| Crystal | Space group | System | Functional | Remark | Result |
|---|---|---|---|---|---|
| La2Rh3Ge | P63/mmc | (10-10) surface, 14.6 Å film | DFT-r2SCAN | - | surface energy 1.26 J/m2 |
| CdCsCuSe2 | C2/m | neutral Cu-site vacancy, vs. pure elements, 30 atoms/cell | MACE-MPA-0 (machine-learned potential) | - | formation energy 0.08 eV |
| CoMnSiV | F-43m | - | PBEsol+DMFT | - | largest lasting moment of a d shell in the paramagnet 0.493 μB; largest instantaneous moment of a d shell 1.833 μB |
| ordered CaHf0.5Zr0.5Sb2 | P2/m | neutral Sb-on-Hf antisite, 32 atoms per supercell | HISS | - | density of states within about 0.4 eV of the Fermi level 0.151 states/eV per atom |
| Ge2La2Mg | P4/mbm | neutral La self-interstitial, vs. pure elements, 30 atoms/cell | vdW-DF | doubtful: it includes the strain energy of another functional's geometry | formation energy 3.07 eV |
| 4H hexagonal silver | - | - | DFT-PBEsol | - | density of states within about 0.4 eV of the Fermi level 0.259 states/eV per atom |
| La2PdRh | Pm | - | optB88-vdW | - | density of states within about 0.4 eV of the Fermi level 0.611 states/eV per atom |
| ordered Ga0.6Al0.4P0.4Sb0.6(0 1 0) | Cm | d_slab = 4.1 Å | N12-SX | - | ionization energy 5.42 eV |
| Ag6SrZn6 | C2/m | neutral Zn-site vacancy (site 1 of 3), vs. pure elements, 26 atoms/cell | DFT-r2SCAN | - | formation energy 0.83 eV |
| Pt4In | - | (100) film, about 9 Å thick ({310} on the underlying cubic axes) | TM | - | work function 4.99 eV |
| NiSn4 | P4/nbm | (100) surface, 9.4 Å film | HSE03 | - | density of states within about 0.2 eV of the Fermi level 0.358 states/eV per atom |
| Cu5PdZn6(0 1 0) | Cmmm | d_slab = 11.4 Å | HISS | - | work function 4.43 eV |
| Al3O7P | R3m | neutral O-site vacancy (2-fold site), vs. pure elements, 33 atoms/cell | DFT-HSE06 | doubtful: two programs disagree under PBEsol | formation energy 4.96 eV |
| SnZr3(0 0 1) | Cmcm | d_slab = 5.1 Å | DFT-HSE06 | - | work function 3.95 eV |
| Sb6Ti6Zr | P6/mmm | Hf dopant on a Ti site, site fraction 1/12 | DFT-HSE06 | - | density of states within about 0.4 eV of the Fermi level 0.358 states/eV per atom |
| Al8Mo2W(1 0 0) | C2/m | d_slab = 9.0 Å | DFT-r2SCAN | - | surface energy 2.44 J/m2 |
| FeNi2(1 1 0) | I4/mmm | d_slab = 7.0 Å | EAM (force field) | - | surface energy 1.88 J/m2 |
| BiPS | P1 | - | r2SCAN+D3(BJ) | doubtful: the cells may differ in a second way, such as a distortion that only some of them made, so their differences needn't come from the stated change | volume 25.3 Å³/atom |
| La3NiSi3(0 1 0) | Imm2 | d_slab = 4.3 Å | DFT-HSE06 | - | calculated band gap 0.00 eV |
| InSnSr2(1 0 0) | P2_1/m | d_slab = 18.7 Å | sX-LDA | doubtful: it includes the strain energy of another functional's geometry | surface energy 0.71 J/m2 |
| Mg2HgZnS4 | P3m1 | - | PBEsol+D3 | - | calculated widest gap near the Fermi level 1.097 eV; calculated gap between filled and empty levels 1.097 eV |
| Br12CSc7 | R3 | - | vdW-DF3-opt1 | doubtful: a missing or small moment may come from starting with too little spin, or none | density of states within about 0.4 eV of the Fermi level 0.416 states/eV per atom |
| WSTe | Cm | - | r2SCAN+rVV10 | - | calculated widest gap near the Fermi level 0.582 eV; calculated gap between filled and empty levels 0.582 eV |
| Ge2LaPdZn | I-4m2 | Ga dopant on a Zn site, site fraction 1/5 | optPBE-vdW | - | substitution energy 0.23 eV |
| CdPb2Se4Sn | R3m | - | DFT-HSE06 | - | formation energy -0.55 eV/atom |
| N5Sc6 | C2/m | - | OFR2 | - | density of states within about 0.4 eV of the Fermi level 0.208 states/eV per atom |
| Ag2CdS3SiTe(0 1 0) | Cm | d_slab = 15.7 Å | DFT-HSE06 | - | mean distance to the nearest neighbour 2.332 Å; distance between the film's outermost nuclei 15.62 Å; shortest distance between two atoms 2.063 Å |
| Ga3N6Sc2Y | C2/m | - | DFT-r2SCAN | - | lattice constant a 5.463 Å; lattice constant b 9.591 Å; lattice constant c 5.299 Å |
| Ag3Au4In2 | C2/m | - | PET-MAD-S 1.6 (machine-learned potential) | without LO-TO splitting | highest zone-center phonon frequency 136 cm-1 |
| EuRhSi3(1 0 0) | I4mm | d_slab = 6.2 Å | DFT-r2SCAN | - | density of states within about 0.2 eV of the Fermi level 0.862 states/eV per atom; spin polarisation near the Fermi level 60.49 %; largest spin moment on one atom 6.475 μB |
| BiIn2SbTe6 | Cm | S dopant on a Te site (site 6 of 6), site fraction 1/18 | r2SCANh | - | calculated widest gap near the Fermi level 0.475 eV; calculated gap between filled and empty levels 0.475 eV |
| Ag2GaSiSr(1 0 0) | I4mm | d_slab = 8.9 Å | rev-vdW-DF2 | doubtful: it includes the strain energy of another functional's geometry | surface energy 1.03 J/m2 |